Calculated properties

- tetragonal Ba4Ge3O10 [I4/mmm]: MACE-MPA-0 (machine-learned potential) shear modulus (Hill average) 67.16 GPa, Young's modulus (Hill average) 168.7 GPa, elastic constant C11 180.1 GPa, elastic constant C12 81.68 GPa, elastic constant C13 80.14 GPa, elastic constant C33 192.9 GPa
- triclinic lead hafnium selenide (PbHfSe3) [P-1]: DFT (PBEsol) shear modulus (Hill average) 14.09 GPa, Young's modulus (Hill average) 36.21 GPa, Poisson's ratio (Hill average) 0.285, longitudinal speed of sound in a polycrystal 2.473 km/s, transverse speed of sound in a polycrystal 1.357 km/s, elastic Debye temperature 150.1 K